W2S3Te (space group P3m1), -3.6% uniaxial strain along [1-100], other dimensions held by hybrid DFT (HSE06) → calculated band gap 1.0 eV